| Crystal | Case | Functional | Remark | Result |
|---|---|---|---|---|
| amorphous HfO2 surface with an OH density of 6.7 nm⁻² | H2 adsorbed on a full inhibitor layer of acetic acid (bound by AcOH + OH* → C2H3O2* + H2O; 6.7 per nm²), 1.19 nm² cell | r²SCAN+rVV10 | one patch of a glass that a learned potential made | change in surface dipole moment per simulation cell upon adsorption (positive when its positive end faces outward) -0.01 e Å; vibrational zero-point term in the adsorption energy 0.05 eV; entropy change on adsorption (harmonic approximation, 250 °C, 1 bar) -68 J/(mol K) |
| clean W(110) surface | trimethylaluminium adsorbed, 1.13 nm² cell | r²SCAN+rVV10 | - | change in surface dipole moment per simulation cell upon adsorption (positive when its positive end faces outward) 0.50 e Å; ΔΦ -0.80 eV; vibrational zero-point term in the adsorption energy 0.00 eV; entropy change on adsorption (harmonic approximation, 250 °C, 1 bar) -222 J/(mol K) |
| amorphous WO3 surface bearing 4.1 OH groups per square nanometer, a model of the native oxide on W metal | tetrakis(dimethylamido)hafnium adsorbed, 1.46 nm² cell | r²SCAN+rVV10 | one patch of a glass that a learned potential made | change in surface dipole moment per simulation cell upon adsorption (positive when its positive end faces outward) 0.80 e Å; vibrational zero-point term in the adsorption energy 0.13 eV; entropy change on adsorption (harmonic approximation, 250 °C, 1 bar) -264 J/(mol K) |
| bare Cu(111) | MoOCl4 adsorbed, 0.88 nm² cell | r²SCAN+rVV10 | - | change in surface dipole moment per simulation cell upon adsorption (positive when its positive end faces outward) -0.13 e Å; ΔΦ 0.29 eV; vibrational zero-point term in the adsorption energy 0.00 eV; entropy change on adsorption (harmonic approximation, 250 °C, 1 bar) -173 J/(mol K) |
| clean Mo(110) surface | butyltrihydroxysilane adsorbed, 1.12 nm² cell | r²SCAN+rVV10 | - | change in surface dipole moment per simulation cell upon adsorption (positive when its positive end faces outward) 0.61 e Å; ΔΦ -1.01 eV; vibrational zero-point term in the adsorption energy 0.01 eV; entropy change on adsorption (harmonic approximation, 250 °C, 1 bar) -240 J/(mol K) |
| clean Ru(0001) surface | H2 adsorbed on a full inhibitor layer of butylphosphonic acid (bound by BuPO3H2 → PC4H10O3* + ½ H2; 5.7 per nm²), 1.57 nm² cell | r²SCAN+rVV10 | includes a rearrangement of the surface | change in surface dipole moment per simulation cell upon adsorption (positive when its positive end faces outward) -0.11 e Å; ΔΦ 0.14 eV; vibrational zero-point term in the adsorption energy 0.14 eV; entropy change on adsorption (harmonic approximation, 250 °C, 1 bar) -120 J/(mol K) |
| TiN (100), bare | (2,4-dimethylpentadienyl)(ethylcyclopentadienyl)ruthenium adsorbed, 1.16 nm² cell | r²SCAN+rVV10 | - | change in surface dipole moment per simulation cell upon adsorption (positive when its positive end faces outward) 0.37 e Å; ΔΦ -0.59 eV; vibrational zero-point term in the adsorption energy 0.00 eV; entropy change on adsorption (harmonic approximation, 250 °C, 1 bar) -191 J/(mol K) |
| amorphous Ta2O5 with 4.7 OH per nm², carrying the product of O-H* + Ru(dmbd)(CO)3 → O-Ru(CO)3(dmbd·H)* | H2 adsorbed, 1.27 nm² cell | r²SCAN+rVV10 | one patch of a glass that a learned potential made; the precursor's own reaction is doubtful; the slab has a lower form | change in surface dipole moment per simulation cell upon adsorption (positive when its positive end faces outward) -0.01 e Å; vibrational zero-point term in the adsorption energy 0.05 eV; entropy change on adsorption (harmonic approximation, 250 °C, 1 bar) -70 J/(mol K) |
| a-Si3N4 surface at coverages of 4.3 nm⁻² for F and 4.3 nm⁻² for NH | (cyclopentadienyl)tris(dimethylamido)hafnium adsorbed, 1.16 nm² cell | r²SCAN+rVV10 | one patch of a glass that a learned potential made; the adsorbed molecule has a nearly broken bond; the slab has a lower form | change in surface dipole moment per simulation cell upon adsorption (positive when its positive end faces outward) 0.49 e Å; vibrational zero-point term in the adsorption energy 0.16 eV; entropy change on adsorption (harmonic approximation, 250 °C, 1 bar) -276 J/(mol K) |
| amorphous TiO2 surface with an OH density of 4.1 nm⁻² | H2O adsorbed on a full inhibitor layer of aniline (bound by aniline + OH* → C6H6N* + H2O; 2.7 per nm²), 1.46 nm² cell | r²SCAN+rVV10 | one patch of a glass that a learned potential made | change in surface dipole moment per simulation cell upon adsorption (positive when its positive end faces outward) 0.03 e Å; vibrational zero-point term in the adsorption energy 0.10 eV; entropy change on adsorption (harmonic approximation, 250 °C, 1 bar) -146 J/(mol K) |
| amorphous SiO2 with 4.1 OH per nm² | acetic acid adsorbed, 1.45 nm² cell | r²SCAN+rVV10 | one patch of a glass that a learned potential made; the slab has a lower form | change in surface dipole moment per simulation cell upon adsorption (positive when its positive end faces outward) -0.17 e Å; vibrational zero-point term in the adsorption energy 0.08 eV; entropy change on adsorption (harmonic approximation, 250 °C, 1 bar) -182 J/(mol K) |
| bare (001) face of TiSi2 in the C54 structure (Strukturbericht notation) | tetrakis(dimethylamido)hafnium adsorbed, 1.57 nm² cell | r²SCAN+rVV10 | the slab has a lower form | change in surface dipole moment per simulation cell upon adsorption (positive when its positive end faces outward) 0.52 e Å; ΔΦ -0.62 eV; vibrational zero-point term in the adsorption energy 0.13 eV; entropy change on adsorption (harmonic approximation, 250 °C, 1 bar) -303 J/(mol K) |
| amorphous Al2O3 with 7.2 OH per nm² | Si3H8 adsorbed, 1.11 nm² cell | r²SCAN+rVV10 | includes a surface proton's move; one patch of a glass that a learned potential made; the slab has a lower form | change in surface dipole moment per simulation cell upon adsorption (positive when its positive end faces outward) -0.09 e Å; vibrational zero-point term in the adsorption energy 0.06 eV; entropy change on adsorption (harmonic approximation, 250 °C, 1 bar) -174 J/(mol K) |
| clean Co(0001) surface | butylphosphonic acid adsorbed, 1.47 nm² cell | r²SCAN+rVV10 | - | change in surface dipole moment per simulation cell upon adsorption (positive when its positive end faces outward) 0.75 e Å; ΔΦ -0.92 eV; vibrational zero-point term in the adsorption energy -0.02 eV; entropy change on adsorption (harmonic approximation, 250 °C, 1 bar) -213 J/(mol K) |
| clean Pt(111) surface | dicarbonyl(cyclopentadienyl)(ethyl)ruthenium adsorbed, 1.07 nm² cell | r²SCAN+rVV10 | its electronic state is in doubt | change in surface dipole moment per simulation cell upon adsorption (positive when its positive end faces outward) 0.77 e Å; ΔΦ -1.30 eV; vibrational zero-point term in the adsorption energy -0.01 eV; entropy change on adsorption (harmonic approximation, 250 °C, 1 bar) -219 J/(mol K) |
| hydroxylated m-ZrO2(-111) surface (4.5 bridging OH/nm²) | pyridine adsorbed, 1.33 nm² cell | r²SCAN+rVV10 | includes a rearrangement of the surface | change in surface dipole moment per simulation cell upon adsorption (positive when its positive end faces outward) 0.53 e Å; vibrational zero-point term in the adsorption energy 0.06 eV; entropy change on adsorption (harmonic approximation, 250 °C, 1 bar) -168 J/(mol K) |